Simulation summary

Q: What does B2GP-PLYP-D3(BJ)//ωB97X-D3(BJ) give for electron-impact dissociative attachment of RhF₂(NH₂) gas forming RhF(NH₂) and F⁻ (remark: not checked against measurements; a ground state's spin is unsure)?
A: The thermochemical threshold energy at 0 K is 0.09 eV.

Task: estimate the B2GP-PLYP-D3(BJ)//ωB97X-D3(BJ) result for the gas-phase dissociative electron attachment e⁻ + Fe(CO)4(CNMe) → Fe(CO)4⁻ + CNMe (CNMe: methyl isocyanide) (remark: not checked against measurements; the double hybrid and the other functionals disagree; spin-contaminated).
Answer: thermochemical threshold energy at 0 K 1.51 eV

Task: estimate the r²SCAN-D4//ωB97X-D3(BJ) result for the gas-phase electron-impact dissociative ionization MoO(OH)₂ + e⁻ → OH⁺ + MoO(OH) + 2e⁻ (remark: not checked against measurements; a ground state's spin is unsure).
Answer: thermochemical threshold energy at 0 K 17.34 eV

Task: estimate the B2GP-PLYP-D3(BJ)//ωB97X-D3(BJ) result for the gas-phase dissociative ionization e⁻ + BMe(NEt2) → BMe + NEt2⁺ (rearranged) + 2 e⁻ (remark: not checked against measurements).
Answer: thermochemical threshold energy at 0 K 9.25 eV

Task: estimate the r²SCAN-D4//ωB97X-D3(BJ) result for the gas-phase EI fragmentation pathway SiBr₃ + e⁻ → SiBr₂ + Br⁺ + 2e⁻ (remark: not checked against measurements).
Answer: thermochemical threshold energy at 0 K 14.30 eV

Q: What does B2GP-PLYP-D3(BJ)//ωB97X-D3(BJ) give for the gas-phase dissociative electron attachment e⁻ + ZnEt(NiPr2) → Zn(NiPr2) + C2H5⁻ (remark: not checked against measurements)?
A: The thermochemical threshold energy at 0 K is 3.30 eV.

Task: estimate the r²SCAN-D4//ωB97X-D3(BJ) result for the reaction GeH₃(NiPr₂)(g) + e⁻ → GeH₂(NiPr₂)⁺(g) + H(g) + 2e⁻ (remark: not checked against measurements).
Answer: thermochemical threshold energy at 0 K 9.42 eV

Q: What does r²SCAN-D4//ωB97X-D3(BJ) give for electron-impact dissociative attachment of CH₂BrI gas forming CH₂I and Br⁻ (remark: not checked against measurements)?
A: The thermochemical threshold energy at 0 K is -0.72 eV.

Task: estimate the PBE0-D3(BJ)//ωB97X-D3(BJ) result for the gas-phase dissociative ionization e⁻ + Hdmae → (CH3)2NCH2CH2 + OH⁺ + 2 e⁻ (parent molecule: 2-dimethylaminoethanol).
Answer: thermochemical threshold energy at 0 K 16.90 eV

Task: estimate the B2GP-PLYP-D3(BJ)//ωB97X-D3(BJ) result for the gas-phase dissociative ionization e⁻ + IrO2I2 → IrOI2 + O⁺ + 2 e⁻ (remark: not checked against measurements; spin-contaminated).
Answer: thermochemical threshold energy at 0 K 17.04 eV

Task: estimate the B2GP-PLYP-D3(BJ)//ωB97X-D3(BJ) result for the reaction SOCl(g) + e⁻ → SO⁺(g) + Cl⁻(g) + e⁻ (remark: not checked against measurements).
Answer: thermochemical threshold energy at 0 K 9.02 eV

Task: estimate the PBE0-D3(BJ)//ωB97X-D3(BJ) result for the gas-phase dissociative electron attachment e⁻ + HfCp2(OMe) → HfCp2 + OCH3⁻ (remark: not checked against measurements; a ground state's spin is unsure).
Answer: thermochemical threshold energy at 0 K 3.45 eV

Q: What does PBE0-D3(BJ)//ωB97X-D3(BJ) give for the dissociative (e,2e) reaction of gas-phase ScCl leading to Cl⁺ and atomic Sc (remark: not checked against measurements; a ground state's spin is unsure)?
A: The thermochemical threshold energy at 0 K is 17.62 eV.

Q: What does PBE0-D3(BJ)//ωB97X-D3(BJ) give for the gas-phase dissociative ionization e⁻ + BH2(NHtBu) → BH(NHtBu) + H⁺ + 2 e⁻ (remark: not checked against measurements)?
A: The thermochemical threshold energy at 0 K is 17.93 eV.

Task: estimate the CCSD(T)//ωB97X-D3(BJ) result for electron-impact dissociative attachment of GaCl₂(NSi₂H₆) gas forming GaCl(NSi₂H₆) and Cl⁻ (remark: not checked against measurements).
Answer: thermochemical threshold energy at 0 K 0.78 eV

Task: estimate the ωB97M-V//ωB97X-D3(BJ) result for the gas-phase dissociative ionization e⁻ + SnMe3(CH2Ph) → SnMe2(CH2Ph)⁺ + CH3 + 2 e⁻ (remark: not checked against measurements).
Answer: thermochemical threshold energy at 0 K 8.99 eV

Q: What does r²SCAN-D4//ωB97X-D3(BJ) give for the gas-phase ion-pair formation e⁻ + Sn(NEtMe)4 → Sn(NEtMe)3⁻ + NEtMe⁺ (rearranged) + e⁻ (remark: not checked against measurements)?
A: The thermochemical threshold energy at 0 K is 5.17 eV.

Q: What does ωB97M-V//ωB97X-D3(BJ) give for the gas-phase dissociative ionization e⁻ + SiH3(StBu) → SiH2(StBu)⁺ + H + 2 e⁻ (remark: not checked against measurements)?
A: The thermochemical threshold energy at 0 K is 10.39 eV.

Q: What does PBE0-D3(BJ)//ωB97X-D3(BJ) give for the reaction TaF₂(OH)(g) + e⁻ → TaF(OH)⁺(g) + F(g) + 2e⁻ (remark: not checked against measurements)?
A: The thermochemical threshold energy at 0 K is 13.74 eV.

Q: What does r²SCAN-D4//ωB97X-D3(BJ) give for the gas-phase EI fragmentation pathway ZrCl₃(NSi₂H₆) + e⁻ → ZrCl₂(NSi₂H₆) + Cl⁺ + 2e⁻ (remark: not checked against measurements)?
A: The thermochemical threshold energy at 0 K is 18.05 eV.

Task: estimate the PBE0-D3(BJ)//ωB97X-D3(BJ) result for the gas-phase dissociative ionization e⁻ + AlCl2(OEt) → AlCl2⁺ + OEt + 2 e⁻ (remark: not checked against measurements; a structure keeps a stray imaginary mode).
Answer: thermochemical threshold energy at 0 K 12.46 eV

Q: What does r²SCAN-D4//ωB97X-D3(BJ) give for the gas-phase ion-pair formation e⁻ + GaMe2(OSiH3) → GaMe(OSiH3)⁺ + CH3⁻ + e⁻ (remark: not checked against measurements)?
A: The thermochemical threshold energy at 0 K is 9.83 eV.

Q: What does B2GP-PLYP-D3(BJ)//ωB97X-D3(BJ) give for the reaction RuHCl₂(g) + e⁻ → RuHCl⁺(g) + Cl⁻(g) + e⁻ (remark: not checked against measurements)?
A: The thermochemical threshold energy at 0 K is 8.77 eV.

Task: estimate the r²SCAN-D4//ωB97X-D3(BJ) result for the gas-phase ion-pair formation e⁻ + SiMe2(nBu) → SiMe2⁻ + nBu⁺ (rearranged) + e⁻ (remark: not checked against measurements).
Answer: thermochemical threshold energy at 0 K 9.07 eV

Q: What does B2GP-PLYP-D3(BJ)//ωB97X-D3(BJ) give for the gas-phase EI fragmentation pathway BOF₂ + e⁻ → BOF + F⁺ + 2e⁻ (remark: not checked against measurements)?
A: The thermochemical threshold energy at 0 K is 20.44 eV.

Task: estimate the B2GP-PLYP-D3(BJ)//ωB97X-D3(BJ) result for the gas-phase dissociative electron attachment e⁻ + P(OEt)3 → P(OEt)2⁻ + OEt (remark: not checked against measurements; a structure keeps a stray imaginary mode).
Answer: thermochemical threshold energy at 0 K 3.41 eV

Task: estimate the B2GP-PLYP-D3(BJ)//ωB97X-D3(BJ) result for the gas-phase ion-pair formation e⁻ + HfI2 → HfI⁺ + I⁻ + e⁻ (remark: not checked against measurements).
Answer: thermochemical threshold energy at 0 K 7.77 eV

Q: What does B2GP-PLYP-D3(BJ)//ωB97X-D3(BJ) give for the gas-phase dissociative ionization e⁻ + AlMe2(OSiMe3) → AlMe(OSiMe3)⁺ (rearranged) + CH3 + 2 e⁻ (remark: not checked against measurements)?
A: The thermochemical threshold energy at 0 K is 9.66 eV.

Q: What does CCSD(T)//ωB97X-D3(BJ) give for the gas-phase dissociative electron attachment e⁻ + AlH2(NEtMe2) → AlH(NEtMe2)⁻ (as loosely held pieces) + H (remark: not checked against measurements)?
A: The thermochemical threshold energy at 0 K is 2.85 eV.

Q: What does ωB97M-V//ωB97X-D3(BJ) give for the gas-phase ion-pair formation e⁻ + CH3CO → CMe⁺ + O⁻ + e⁻ (parent molecule: acetyl radical) (remark: not checked against measurements)?
A: The thermochemical threshold energy at 0 K is 14.66 eV.

Q: What does PBE0-D3(BJ)//ωB97X-D3(BJ) give for electron-impact dissociative attachment of IrO₂Cl₂ gas forming IrO₂Cl and Cl⁻ (remark: not checked against measurements)?
A: The thermochemical threshold energy at 0 K is -2.01 eV.

Q: What does B2GP-PLYP-D3(BJ)//ωB97X-D3(BJ) give for the gas-phase dissociative ionization e⁻ + IrCp(CO)(PH3) → Ir(CO)(PH3)⁺ + Cp + 2 e⁻ (remark: not checked against measurements)?
A: The thermochemical threshold energy at 0 K is 11.79 eV.